{"formula": "beta-CSi", "case": "Zn on the Si site, 3C polytype, charge 0, spin 1, about C3v symmetry, nucleus: C with 4 Si at 1.88 to 1.89 Å, 2.95 Å from the atom with the most spin, mean of 3 alike", "xc": "r²SCAN on HSE06 geometries", "net spin on the atom (in its Voronoi cell) [electrons]": 0.032}
{"formula": "α-quartz SiO2", "sg": "P3221", "case": "vacancy of Si next to interstitial H, in its lowest form at each charge", "xc": "HSE06", "remark": "the supercell may bias an open shell's anisotropy; depends on the cell's size; not checked against measurements", "change in formation energy at a hydrostatic volume change of -1.5% (charge +1, Fermi level at the valence band top) [meV]": -62, "change in formation energy at a hydrostatic volume change of +1.5% (charge +1, Fermi level at the valence band top) [meV]": 104, "change in formation energy at -2% biaxial strain in the (001) plane (charge +1, Fermi level at the valence band top) [meV]": 88, "change in formation energy at +2% biaxial strain in the (001) plane (charge +1, Fermi level at the valence band top) [meV]": 128, "change in formation energy at -1% strain under uniaxial stress along [100] in the most favourable orientation (charge +1, Fermi level at the valence band top) [meV]": -45, "change in formation energy at +1% strain under uniaxial stress along [100] in the most favourable orientation (charge +1, Fermi level at the valence band top) [meV]": -32}
{"formula": "wurtzite GaN (0001) film sandwiched between short-circuited SrO-terminated SrVO3(001) electrodes", "case": "film thickness 8 cation planes, cubic perovskite SrVO3 electrodes strained to the film, sharp interfaces, single domain", "xc": "r²SCAN+rVV10", "remark": "not checked against measurements; an electrode reconstructed; carriers spilled into the film in r2SCAN+rVV10, so barriers and fields reflect a pinned band edge, not the interface", "out-of-plane polarization in the film's middle as a share of the bulk's [%]": 94}
{"formula": "SiO2 film on the Si(110) substrate", "case": "O atom (bonded to 1 P at 1.59 Å and 1 Si at 1.60 Å with an angle of 166°; bonded to the added P; 4.0 Å into the amorphous SiO2 from the interface) at a Si dangling bond (backed by three O) with P in place of the Si (charge 0; 4.3 Å into the amorphous SiO2 from the interface) in a stack", "xc": "HSE06 ΔSCF", "remark": "atoms' shifts narrowly missed their lab check; one small model of the interface", "core-level O 1s binding-energy shift (relative to the mean line inside the amorphous SiO2 without the defect) [eV]": -0.23}
{"formula": "zinc-blende SeZn", "sg": "No. 216", "case": "Mn on the Zn site, most stable configuration of each charge state", "xc": "DD-r²SCAN", "remark": "not checked against measurements", "isotropic principal value of the elastic dipole (positive if it expands the crystal) (charge 0) [eV]": 2.4}
{"formula": "Rh in place of one Si atom 2.8 Å below the Si/Ti-terminated C54-TiSi2(131) surface", "case": "axes a < b < c", "xc": "RPBE on rescaled rev-vdW-DF2 geometries", "remark": "the same calculation in rev-vdW-DF2 missed its lab check on pure metals", "substitution energy (Rh taken from solid Rh, Si returned to solid Si) [eV]": 0.32, "segregation energy (from the like site 4.6 Å deep, negative if this site is favored) [eV]": -0.58}
{"formula": "the reaction Ti(N(CH3)2)2Cl2* → Ti(N(CH3)2)Cl2* + N(CH3)2* on Al-terminated γ-TiAl(110) precovered with 17.5 Al per nm²", "case": "1.37 nm² cell", "xc": "harmonic transition-state theory on RPBE//rev-vdW-DF2", "remark": "may be too fast, as any rise to the separated fragments isn't counted; the reactant is unbound in this method, so this means little", "log10 of the forward rate constant in s⁻¹ (200 °C)": 11.5, "log10 of the forward rate constant in s⁻¹ (300 °C)": 11.9, "log10 of the forward rate constant in s⁻¹ (400 °C)": 12.2}
{"formula": "step OH* → H* + O* on the Si-terminated Mo3Si(110) surface with a Si precoverage of 17.7 nm⁻²", "case": "cell cross-section 1.35 nm^2", "xc": "rev-vdW-DF2", "remark": "the search may have missed a lower arrangement of the layer; the barrier may be too low, as DFT didn't follow the whole path", "O-H distance in the transition state (breaking bond) [Å]": 1.62, "magnitude of the transition state's imaginary frequency (rigid slab) [cm-1]": 455, "net Bader charge on the adsorbate in the transition state [e]": -1.63, "zero-point correction to the forward barrier [eV]": -0.15}
{"formula": "INT2 of the aqueous acid hydrolysis of the Si–N bond in the SiF3–N(SiH3)2 silicon nitride model cluster with H3O⁺", "case": "6 further explicit waters, etchant at 1 mol/L, associative path; at this point: adduct", "xc": "B3LYP-D4/C-PCM", "Si-N distance (bond to the leaving group) [Å]": 1.735, "Si-O distance (new bond) [Å]": 1.677, "angle between the new bond and the bond to the leaving group [degrees]": 124}
{"formula": "a-GaZnO (Ga:Zn = 2:1)", "case": "O atom (neighbours Ga at 1.86 Å (which has 4 O), Ga at 1.88 Å (4 O), Zn at 1.95 Å (4 O); 2.94 Å from the defect) at an O vacancy (charge +2; the missing O was bonded to 2 Ga and 1 Zn; nearest metals Ga at 2.3 Å, Ga at 2.5 Å, Ga at 2.6 Å, Zn at 3.1 Å and Ga at 3.4 Å), convolved with a 1 eV broadening function, energies calibrated on the observed peak of ZnO", "xc": "LAK with a full core hole on r²SCAN geometries", "remark": "not checked against measurements; a learned potential made the glass", "peak cross-section of the O K-edge absorption (1st of 3 peaks) [Mb]": 0.98, "peak cross-section of the O K-edge absorption (2nd of 3 peaks) [Mb]": 0.80, "peak cross-section of the O K-edge absorption (3rd of 3 peaks) [Mb]": 0.97}
{"formula": "hexagonal La2O3", "sg": "No. 164", "case": "defect pair of Ge on the La site and Ge on the La site, charge +1, spin 1/2, about C1 symmetry, nucleus: Ge with 3 O at 1.80 to 1.87 Å, part of the defect and with the most spin", "xc": "PBEsol on HSE06 geometries", "remark": "this charge is never the stable one", "quadrupole coupling eQVzz/h of ⁷³Ge [MHz]": -23.1, "net spin on the atom (in its Voronoi cell) [electrons]": 0.437}
{"formula": "Sn_Ti in a-Ti38B25N37", "case": "mean value over the sites sampled", "xc": "RPBE on r²SCAN geometries", "remark": "not checked against measurements; a learned potential made the glass; some hops don't start from their lowest state; sites were chosen for an easy hop of the host's atom", "barrier to hop into a neighbouring Ti vacancy [eV]": 0.25}
{"formula": "thermal ALD of NiSi on Ni/Si-terminated NiSi(010) (axes b < a < c) from Ni(EtCp)2, then SiHCl3, then H2", "case": "doses: 10 Pa for 2 s then 100 Pa for 10 s then 100 Pa for 10 s, with 5 s purges", "xc": "a mean-field microkinetic model on rev-vdW-DF2 (worse than guessing on published processes)", "remark": "this model missed its lab check; growth from the precursor alone may be false; the model has no sink for the precursor's carbon, so any that stays limits growth; some by-products' volatility is assumed; saturation is unsure, as dense layers rebuild the surface; no growth of NiSi, with solid C favoured; that may be false, as this functional puts deposition too far uphill", "net Ni growth per cycle (300 °C) [atoms/nm²]": 0.020, "net Si growth per cycle (300 °C) [atoms/nm²]": 0.0098}
{"formula": "a-InGaZnO (In:Ga:Zn = 1:4:1)", "case": "Ga atom (neighbours O at 1.89, 1.93, 2.02 and 2.05 Å; H at 1.56 Å; nearest metal Ga at 3.01 Å; 1.56 Å from the defect) at interstitial H (charge -1; as H on metal; nearest metals Ga at 1.6 Å, Zn at 2.7 Å, Ga at 3.1 Å, Ga at 3.2 Å and Zn at 3.3 Å)", "xc": "r²SCAN ΔSCF", "remark": "not checked against measurements; a learned potential made the glass; usually not the lowest form at this charge; without the cell's charged background, about 0.2 eV higher per unit of positive charge", "core-level Ga 2p binding-energy shift (relative to its element's mean in the defect-free film) [eV]": -0.74}
{"formula": "adsorbate-free Mo(110)", "case": "band of the Mo-O stretch of O bonded to C and three Mo (the higher in wavenumber of 2 such; one mode per cell) at the reacting site before the step OMe* → O* + CH3* (earlier: OMe is adsorbed alone), supercell cross-section 1.1 nm²", "xc": "PBEsol", "remark": "such values missed their lab check in r2SCAN+rVV10", "harmonic wavenumber [cm-1]": 388}
{"formula": "the reaction SiHI3* → SiI3* + H* on Si-terminated HfSi(210) (axes b < c < a)", "xc": "harmonic transition-state theory on optB88-vdW//rev-vdW-DF2", "remark": "the same calculation in rev-vdW-DF2 missed its lab check on barriers; an adsorbate has partly split; it probably has a faster way to split; only an estimate, as no saddle converged; further bonds break past the saddle", "log10 of the forward rate constant in s⁻¹ (200 °C)": 3.2, "log10 of the forward rate constant in s⁻¹ (300 °C)": 4.9, "log10 of the forward rate constant in s⁻¹ (400 °C)": 6.1, "log10 of the backward rate constant in s⁻¹ (300 °C, per site at unit coverages)": 0.3}
{"formula": "Al- and W-codoped o-HfO2 (Pca2₁), Al at 6.25% and W at 3.12% of the cation sublattice", "case": "zero stress, single Hf29Al2WO64 SQS, lowest-energy unconstrained switching path found, 32 f.u. reversed", "xc": "r²SCAN+rVV10", "remark": "not checked against measurements", "switching barrier [meV per formula unit]": 38.9}
{"formula": "Al(CH3CH(CH2)CH3)Cl2 adsorbed on Al-terminated NiAl(100)", "xc": "rev-vdW-DF2", "shortest bond from adsorbate Al to surface Al [Å]": 2.54, "shortest bond from adsorbate Cl to surface Al [Å]": 2.34, "Al-C bond length within the adsorbate [Å]": 1.98, "longest C-C bond length within the adsorbate [Å]": 1.54, "longest Al-Cl bond length within the adsorbate [Å]": 2.40}
{"formula": "α-Al2O3", "sg": "No. 167", "case": "defect pair of Hf on the Al site and a vacant O site, charge -2, spin 1/2, about C1 symmetry, nucleus: Al with 5 O at 1.85 to 2.13 Å, 2.59 Å from the atom with the most spin", "xc": "HSE06", "remark": "the isotropic part lacks core polarization", "isotropic ²⁷Al hyperfine coupling a [MHz]": 60.9, "axial ²⁷Al hyperfine coupling b (A∥ = a + 2b) [MHz]": 6.66}
{"formula": "the reaction CH2C(C)OH* → CHC(C)OH* + H* on Ir(100)", "xc": "harmonic transition-state theory on rev-vdW-DF2", "remark": "this method missed its lab check on barriers", "log10 of the forward rate constant in s⁻¹ (200 °C)": 8.1, "log10 of the forward rate constant in s⁻¹ (300 °C)": 8.9, "log10 of the forward rate constant in s⁻¹ (400 °C)": 9.5, "log10 of the backward rate constant in s⁻¹ (300 °C, per site at unit coverages)": 5.7}
{"formula": "surface reaction CH3C(C)CH2_ads → CH3C(C)CH_ads + H_ads on RuAl(110), Al/Ru termination", "xc": "RPBE//rev-vdW-DF2", "activation barrier from the adsorbed reactant [eV]": 0.68}
{"formula": "Hf(NEtMe)4 adsorbed on bare Al(111)", "case": "coverage 0.69 per nm², intact", "xc": "r²SCAN+rVV10", "remark": "some Bader basins are ill defined", "net Bader charge on the adsorbate [e]": -0.59}
{"formula": "monoclinic HfO2(001) on amorphous SiO2", "case": "interstitial H (charge -1; 4.5 Å into the monoclinic HfO2 from the interface; nearest its centre are H at 0.0 Å, Hf at 2.0 Å and O at 2.1 Å) in a stack", "xc": "PBEsol on HSE06 geometries", "remark": "atoms' shifts narrowly missed their lab check; one small model of the interface", "initial-state O 1s binding-energy shift caused by the defect (one atom 2.5 Å from the defect's centre) [eV]": -0.10, "initial-state O 1s binding-energy shift caused by the defect (one atom 2.7 Å from the defect's centre) [eV]": -0.17, "initial-state O 1s binding-energy shift caused by the defect (one atom 3.0 Å from the defect's centre) [eV]": -0.16, "initial-state Hf 4f binding-energy shift caused by the defect (one atom 3.0 Å from the defect's centre) [eV]": -0.19, "initial-state Hf 4f binding-energy shift caused by the defect (mean over 2 atoms 3.2 Å from the defect's centre) [eV]": -0.17, "initial-state O 1s binding-energy shift caused by the defect (one atom 3.7 Å from the defect's centre) [eV]": -0.27}
{"formula": "an extra Br atom in amorphous W2N", "case": "in one cell, at the highest saddle of the easiest endless path, with nearby atoms W 2.37, W 2.38, W 2.43, N 2.46, N 2.50, W 2.92, W 3.00 Å away, without zero-point energy", "xc": "RPBE on rescaled r²SCAN geometries", "remark": "not checked against measurements; a site's energy may be too low, if the glass itself settled; the glass itself settled at a saddle, which makes this unsure; a most stable site has a host atom moved to another place, and a lower one may have been missed; an unconverged hop may be higher; for H in metallic glasses such barriers are mostly above the measured ones; a learned potential made the glass", "activation energy of diffusion [eV]": 4.30}
{"formula": "HfO2", "sg": "Pca21", "case": "N on O's site next to Y on Hf's site, charge +1, at a 3-fold site of O, C1 symmetry", "xc": "r2SCAN", "bond length N-O (at the defect) [Å]": 1.380, "net spin moment [μB]": 1}
{"formula": "H-terminated Si(111) with an additional 1.7 H per nm²", "case": "recoil ejection of H from the surface, momentum imparted along the outward normal to the topmost atom, H, held to the surface by 1 H-Si bond, 1.15 nm² surface cell at 0 K", "xc": "r2SCAN", "remark": "this method missed its lab check on differences between elements' cohesive energies", "frozen-atom removal energy (to take neutral H far away with every atom frozen) [eV]": 3.45}
{"formula": "rhombohedral AlLaO3", "sg": "No. 167", "case": "interstitial As atom", "xc": "HSE06", "remark": "a lower state may be missing; the guest may have taken a host atom's site; not converged with the cell's size; r2SCAN misplaces the host's 4f levels; the host's gap may be too narrow; this method missed its lab check", "transition level above valence band (-1/-3) [eV]": 4.28, "transition level below conduction band (-1/-3) [eV]": 1.20}
{"formula": "zinc-blende GaP", "case": "Ti on the Ga site, overall spin moment 0 μB when the defect charge is +1, 1 μB when it is 0", "xc": "r2SCAN", "remark": "such energies were too low in their lab check", "vertical emission energy if radiative (electron capture at charge +1) [eV]": 1.16, "vertical photoionization energy (electron release from charge 0) [eV]": 1.40, "vertical emission energy if radiative (hole capture at charge 0) [eV]": 0.45, "vertical photoionization energy (hole release from charge +1) [eV]": 0.69}
{"formula": "aqueous conversion of [Ca(C3H2O4)(OH)(H2O)5]⁻ (capped octahedral, singlet, ligand bound by 1 carboxyl O) to [Ca(C3H2O4)(OH)(H2O)5]⁻ (capped trigonal prismatic, singlet, ligand bound by 1 carboxyl O)", "case": "ligand, in any protonation state: malonate", "xc": "ωB97M-V/SMD//B3LYP-D4 with 12 explicit outer waters and a learned potential's vibrations", "remark": "not checked against measurements; unsure by about 10 kJ/mol", "standard Gibbs energy change at 25 °C [kJ/mol]": 4.0}
{"formula": "cubic O3Y2", "case": "defect pair of Si on the Y site and Si on the Y site, charge +1, spin 1/2, on the Y site with 6 O at a mean 2.28 Å and the Y site with 6 O at a mean 2.28 Å, about C1 symmetry, nucleus: O with 1 Si at 1.66 Å and 3 Y at 2.56 to 2.81 Å, 2.56 Å from the atom with the most spin", "xc": "HSE06", "remark": "this charge is never the stable one", "net p spin on the atom (in its PAW sphere) [electrons]": 0.005}
{"formula": "glassy GeSe2", "case": "reaction Se-Se + HBr → Se-Br + H-Se of one molecule with one Se-Se bond, at one 2.34 Å bond picked for a low transition state and for a low product, with the attacked Se bonded to 1 Se and 1 Ge, and the leaving Se to 1 Se and 1 Ge at an angle of 101° to the bond", "xc": "r²SCAN+rVV10", "remark": "a learned potential made the glass", "computed gap of the cell at Γ (before the molecule comes) [eV]": 1.25, "computed gap of the cell at Γ (with the molecule beside it, before it reacts) [eV]": 1.35, "computed gap of the cell at Γ (in the product) [eV]": 1.23}
{"formula": "cubic O3Sc2", "case": "Mg on the Sc site, Sc sublattice position coordinated by 6 O atoms, mean separation 2.12 Å, total spin magnetization 1 μB (charge state 0), 0 μB (charge state -1), metastable state of the 0 defect", "xc": "HISS", "remark": "the same atoms are lower as another defect; such values missed their lab check", "vertical emission energy if radiative (electron capture at charge 0) [eV]": 3.89, "vertical photoionization energy (hole release from charge 0) [eV]": 2.77}